## tetragonal Pd₂Ta₃ [I4/mmm, No. 139], -2% equibiaxial strain in (001)
r2SCAN meta-GGA results
remark: doubtful
energy relative to the unstrained cell: 11.58 meV/atom

## monoclinic NaRbS₂Zn [C2/c, No. 15], +1.8% shear, axes [010] and [100]
r²SCAN+D3(BJ) results
energy relative to the unstrained cell: 0.381 meV/atom
shear stress: 0.275 GPa

## triclinic F₂NiO₂ [P1̄, No. 2], uniaxial strain ε = +1.2% along [010]
r²SCAN+rVV10 results
energy relative to the unstrained cell: 0.418 meV/atom
uniaxial stress, positive in tension: 1.005 GPa

## D019 Fe₃Ga, +1.6% equibiaxial strain in (101̄0)
HSE06 hybrid DFT results
remark: doubtful
energy relative to the unstrained cell: 4.613 meV/atom
mean in-plane stress, positive in tension: 3.422 GPa